{"formula": "Ba2CuO6U (100) surface", "sg": "I4/m", "case": "d_slab = 11.4 Å", "xc": "CHGNet 0.3.0 (machine-learned potential)", "specific surface energy [J/m^2]": 0.63}
{"formula": "SnTa8 (100) surface", "sg": "I4/mmm", "case": "d_slab = 14.7 Å", "xc": "PET-MAD-S 1.6 (machine-learned potential)", "specific surface energy [J/m^2]": 3.16}
{"formula": "AgLa2Si (010) surface", "sg": "P21/m", "case": "d_slab = 6.6 Å", "xc": "PBEsol", "specific surface energy [J/m^2]": 1.01}
{"formula": "IrB (iridium monoboride)", "sg": "Pnma", "case": "(010) facet, d_slab = 3.8 Å", "xc": "PBEsol", "specific surface energy [J/m^2]": 2.45}
{"formula": "Fe5Co3", "sg": "I4/mmm", "case": "(100) surface, 7.9 Å film", "xc": "HISS", "remark": "doubtful: it includes the strain energy of another functional's geometry", "specific surface energy [J/m^2]": 2.21}
{"formula": "CdPb2SeTe2 (110) surface", "sg": "C2/m", "case": "d_slab = 8.3 Å", "xc": "TM", "remark": "doubtful: it includes the strain energy of another functional's geometry", "specific surface energy [J/m^2]": 0.29}
{"formula": "Fe4Ni (10-11) surface", "sg": "R-3m", "case": "d_slab = 6.3 Å", "xc": "BEEF-vdW", "remark": "doubtful: it includes the strain energy of another functional's geometry", "specific surface energy [J/m^2]": 2.26}
{"formula": "Fr4OCl2", "sg": "I4/mmm", "case": "(100) surface, 11.6 Å film", "xc": "r²SCAN", "specific surface energy [J/m^2]": 0.08}
{"formula": "AgMnZn (110) surface", "sg": "P4/nmm", "case": "d_slab = 3.9 Å", "xc": "LDA", "remark": "doubtful: it includes the strain energy of another functional's geometry", "specific surface energy [J/m^2]": 1.83}
{"formula": "PdYbZn (001) surface", "sg": "Pnma", "case": "d_slab = 15.6 Å", "xc": "r²SCAN", "specific surface energy [J/m^2]": 1.24}
{"formula": "AlCuZr (10-10) surface", "sg": "P-62m", "case": "d_slab = 5.7 Å", "xc": "EAM (force field)", "specific surface energy [J/m^2]": 1.96}
{"formula": "Ag3PTe4 (100) surface", "sg": "Pmn21", "case": "d_slab = 8.7 Å", "xc": "HSE06", "specific surface energy [J/m^2]": 0.15}
{"formula": "Cd4HgS2Se3 (11-20) surface", "sg": "R3m", "case": "d_slab = 8.5 Å", "xc": "PET-MAD-S 1.6+D3(BJ) (machine-learned potential)", "specific surface energy [J/m^2]": 0.46}
{"formula": "Sr2SiO4 (strontium orthosilicate)", "sg": "Fddd", "case": "(010) facet, d_slab = 5.1 Å", "xc": "HISS", "remark": "doubtful: it includes the strain energy of another functional's geometry", "specific surface energy [J/m^2]": 0.67}
{"formula": "H2O5V2 (100) surface", "sg": "C2/m", "case": "d_slab = 17.9 Å", "xc": "r²SCAN", "specific surface energy [J/m^2]": 0.48}
{"formula": "AgAlCu (010) surface", "sg": "P21/m", "case": "d_slab = 11.0 Å", "xc": "MACE-MPA-0 (machine-learned potential)", "specific surface energy [J/m^2]": 0.84}
{"formula": "Cl2Rb (100) surface", "sg": "I4/mmm", "case": "d_slab = 4.5 Å", "xc": "PBEsol", "specific surface energy [J/m^2]": 0.20}
{"formula": "PdTl2 (101) surface", "sg": "I4/mcm", "case": "d_slab = 6.5 Å", "xc": "r²SCAN", "specific surface energy [J/m^2]": 0.53}
{"formula": "Na2CN2 (sodium cyanamide)", "sg": "C2/m", "case": "(100) facet, d_slab = 11.8 Å", "xc": "rev-vdW-DF2", "remark": "doubtful: it includes the strain energy of another functional's geometry", "specific surface energy [J/m^2]": 0.73}
{"formula": "IrLi2Si3 (10-10) surface", "sg": "P63/mmc", "case": "d_slab = 4.3 Å", "xc": "HSE06", "remark": "doubtful: it includes the strain energy of another functional's geometry", "specific surface energy [J/m^2]": 0.97}
{"formula": "Al2Ga2InSb5 (010) surface", "sg": "Cm", "case": "d_slab = 6.6 Å", "xc": "PET-OMAD-S (machine-learned potential)", "specific surface energy [J/m^2]": 0.53}
{"formula": "Si4C3Sn", "sg": "R3m", "case": "(11-20) surface, 6.6 Å film", "xc": "PBEsol", "specific surface energy [J/m^2]": 1.46}
{"formula": "GeRh5Sc6 (001) surface", "sg": "Immm", "case": "d_slab = 20.5 Å", "xc": "HSE06", "remark": "doubtful: it includes the strain energy of another functional's geometry", "specific surface energy [J/m^2]": 1.66}
{"formula": "CoAsTe", "sg": "P213", "case": "(001) surface, 5.9 Å film", "xc": "r2SCAN+rVV10", "specific surface energy [J/m^2]": 1.02}
{"formula": "Ir8Pt (100) surface", "sg": "I4/mmm", "case": "d_slab = 4.1 Å", "xc": "HSE06", "remark": "doubtful: it includes the strain energy of another functional's geometry", "specific surface energy [J/m^2]": 3.17}
{"formula": "FeSiY (100) surface", "sg": "P4/nmm", "case": "d_slab = 8.0 Å", "xc": "PET-OMat-S (machine-learned potential)", "specific surface energy [J/m^2]": 1.58}
{"formula": "RbSTl (110) surface", "sg": "C2/m", "case": "d_slab = 4.2 Å", "xc": "r²SCAN", "remark": "doubtful: it includes the strain energy of another functional's geometry", "specific surface energy [J/m^2]": 0.16}
{"formula": "GaI5Rb4 (100) surface", "sg": "I4", "case": "d_slab = 11.2 Å", "xc": "SG4", "remark": "doubtful: it includes the strain energy of another functional's geometry", "specific surface energy [J/m^2]": 0.08}
{"formula": "Mo3Ta4W4 (110) surface", "sg": "C2/m", "case": "d_slab = 8.9 Å", "xc": "HSE06", "remark": "doubtful: it includes the strain energy of another functional's geometry", "specific surface energy [J/m^2]": 3.48}
{"formula": "CdF6MgRb2 (110) surface", "sg": "Fm-3m", "case": "d_slab = 6.0 Å", "xc": "SevenNet-l3i5 (machine-learned potential)", "specific surface energy [J/m^2]": 0.69}
{"formula": "AtO6RhSr (11-20) surface", "sg": "P312", "case": "d_slab = 5.4 Å", "xc": "HSE06", "specific surface energy [J/m^2]": 0.63}
{"formula": "B2V2Zr (100) surface", "sg": "I4/mmm", "case": "d_slab = 6.8 Å", "xc": "PET-OMat-S (machine-learned potential)", "specific surface energy [J/m^2]": 2.86}